{"compound": "clean Si(100)-p(2×2) with buckled dimers", "system": "band of the symmetric N-C stretch of CH3 bonded to N (mixed with the rock of CH3 bonded to N; the higher in wavenumber of 2 such; 2 modes per cell) at the reacting site after the step HfCp(NMe2)3 → Hf(C5H5)(NMe2)2* + NMe2*, 1.2 nm² surface cell", "method": "GGA-PBEsol", "remark": "the product may have lower forms", "intensity-weighted average harmonic wavenumber [cm⁻¹]": 963}
{"compound": "unsupported (100) nanosheet comprising 6 cationic layers of orthorhombic Pbcn-Hf0.5Zr0.5O2", "system": "indices in the a, b, c = 4.9, 5.7, 5.2 Å setting, Hf/Zr alternating plane by plane, after adsorption of 1 H2O per side per 30 Å² cell", "method": "r2SCAN+rVV10", "remark": "not checked against measurements; the bare film is only metastable; sensitive to the arrangement of H", "change in ionization potential relative to the bare film (from the bulk VBM, averaged over both surfaces) [eV]": -0.76}